Crystal	System	Functional	Remark	Passivation reaction energy at the midgap Fermi level of amorphous InGaZnO$_{4}$, chemical potential set by N$_{2}$ molecules (negative if exothermic) [eV]	ΔE of the reaction defect + NH$_{3}$ → passivated defect + 3/2 H$_{2}$ at E$_{F}$ = midgap of amorphous InGaZnO$_{4}$ (ΔE < 0 exothermic) [eV]
oxygen-vacancy–nitrogen complex near the interface of an amorphous Al$_{2}$O$_{3}$ film on amorphous InGaZnO$_{4}$	0.4 Å into the amorphous Al2O3 from interface 2	HISS	one site in one model; includes a wider rearrangement of the stack; an unsure charge correction; a lower structure may be missing; not checked against measurements	1.29	2.52